Simulation summary

The reaction OH* + BuSH → SBu* + H2O (BuSH = butanethiol) on a-InGaZnO$_{4}$ with a surface OH coverage of 6.9 per nm² (1.16 nm² supercell) was studied in ωB97M-V//r²SCAN+rVV10 (remark: not checked against measurements; one patch of a glass that a learned potential made; the slab has a lower form), where its energy of the adsorbed products relative to the separated reactants equals -0.67 eV, its reaction energy between isolated reactants and isolated products equals -0.40 eV and its desorption energy E$_{des}$ of the gas-phase product equals 0.28 eV.